ferroelectric orthorhombic hafnium dioxide, Sc-N pair (Sc_Hf–N_O), net charge +3, oxygen site of coordination number 3, defect symmetry C1 | RPBE at r2SCAN's lattice | ⟨d(N–O)⟩ over 2 O neighbors of the defect N 1.372 Å